Simulation summary

crystal, space group, system, functional, remark, result
fcc Pt(100) grown on B2 TiRe(100), -, -, r2SCAN+rVV10, -, ideal work of separation (W_sep) 5.92 J m⁻²; closest atomic contact across the interface 2.50 Å; Φ(Pt) − Φ(TiRe) 2.36 eV
P21/c LaVO4(010) on Fd-3m Si(111), -, -, r2SCAN+rVV10, -, closest atomic contact across the interface 1.72 Å
Hf6Al2O, Fm-3m, -, r²SCAN, -, first-stage gravimetric Mg uptake capacity 0.9 %
P4/nmm BiOCl(001) on P21/c ZnAs2(100), -, -, r2SCAN+rVV10 with HSE06 band edges, -, valence band offset E_v(BiOCl) − E_v(ZnAs2) -3.18 eV; conduction band offset E_c(BiOCl) − E_c(ZnAs2) -0.696 eV
α-W(110) grown on cubic BeSe(110), -, -, r2SCAN+rVV10, this method failed a lab check: work of separation, ideal work of separation (W_sep) 1.95 J m⁻²
monolayer MoSSe (Se side down) on NbS2, -, -, r2SCAN+rVV10 with HSE06 band edges, "this method failed a lab check: a barrier's change between two contacts, against spectra", n-type barrier height 1.80 eV; p-type barrier height 0.143 eV
zircon-type HfSiO4(101) grown on cubic C(100), -, -, r2SCAN+rVV10, -, closest atomic contact across the interface 1.43 Å
cubic LiI(100) on top of stannite Cu2CdSnTe4(001), -, -, r2SCAN+rVV10 with HSE06 band edges, -, valence band offset E_v(LiI) − E_v(Cu2CdSnTe4) -1.70 eV; conduction band offset E_c(LiI) − E_c(Cu2CdSnTe4) 2.75 eV
AlAs/AlP heterojunction (substrate: AlP(001)), -, -, HSE06 + spin-orbit coupling, -, conduction band offset E_c(AlP) − E_c(AlAs) -0.125 eV; valence band offset E_v(AlAs) − E_v(AlP) 0.709 eV; theoretical bandgap of AlAs 1.67 eV; theoretical bandgap of AlP 2.25 eV
α-ThSiO4(100) on top of InSe(0001) (P63/mmc), -, -, r2SCAN+rVV10 with HSE06 band edges, -, valence band offset E_v(ThSiO4) − E_v(InSe) -2.59 eV; conduction band offset E_c(ThSiO4) − E_c(InSe) 3.09 eV
Co3HSi6, "P-3m1, #164", -, r²SCAN, -, E_f -0.29 eV atom⁻¹
trigonal Sc2C(01-11) grown on cubic LiCl(100), -, -, r2SCAN+rVV10, -, closest atomic contact across the interface 2.10 Å; interfacial dipole 0.579 eV
Zr3P, Cmcm, -, r²SCAN, -, E_f -0.92 eV atom⁻¹
cubic NaCl(100) on top of rhombohedral CdCN2(01-12), -, -, r2SCAN+rVV10 with HSE06 band edges, -, valence band offset E_v(NaCl) − E_v(CdCN2) -1.88 eV; conduction band offset E_c(NaCl) − E_c(CdCN2) 1.21 eV
tetragonal Ba2ZnN2(001) grown on cubic Cu3NbSe4(100), -, -, r2SCAN+rVV10, -, closest atomic contact across the interface 1.84 Å
P63/mmc Ti2AlC(0001) on R-3c Al2O3(0001), -, -, r2SCAN+rVV10, -, closest atomic contact across the interface 2.52 Å; interfacial dipole 1.89 eV
monoclinic HfTe3(001) grown on tetragonal GeO2(110), -, -, r2SCAN+rVV10, -, closest atomic contact across the interface 3.00 Å; interfacial dipole -0.829 eV
cubic NaF(100) grown on monoclinic LuNbO4(010), -, -, r2SCAN+rVV10, -, ideal work of separation (W_sep) 0.380 J m⁻²; closest atomic contact across the interface 2.24 Å; interfacial dipole -2.54 eV
"rock-salt LiF(100) grown on orthorhombic RbO(011), coincidence cell 2", -, -, r2SCAN+rVV10, -, ideal work of separation (W_sep) 0.185 J m⁻²; closest atomic contact across the interface 3.07 Å; interfacial dipole 0.121 eV
cubic MgSe(100) grown on cubic NaCl(100), -, -, r2SCAN+rVV10, -, ideal work of separation (W_sep) 0.684 J m⁻²; closest atomic contact across the interface 2.77 Å; interfacial dipole 1.55 eV
HfC on a BeTe(110) substrate, -, -, r2SCAN with HSE06 band edges, this method failed a lab check: a barrier's change between two contacts on one III–V crystal; this method failed a lab check: a barrier's change between two nitrides or other such compounds on Si or Ge, n-type barrier height 1.43 eV; p-type barrier height 0.981 eV
D022 zirconium trialuminide, -, temperature: 1200, "PET-MAD, by classical dynamics", -, mean linear thermal expansion coefficient from 300 to 1200 K by molecular dynamics with a universal interatomic potential 12.6 ppm/°C
"cubic SrS(100) on top of cubic GeTe(100), coincidence cell 2", -, -, r2SCAN+rVV10 with HSE06 band edges, -, valence band offset E_v(SrS) − E_v(GeTe) -1.63 eV; conduction band offset E_c(SrS) − E_c(GeTe) 1.50 eV
cubic MgPd(110) grown on orthorhombic V3B4(001), -, -, r2SCAN+rVV10, -, ideal work of separation (W_sep) 2.91 J m⁻²; closest atomic contact across the interface 2.50 Å; Φ(MgPd) − Φ(V3B4) 0.117 eV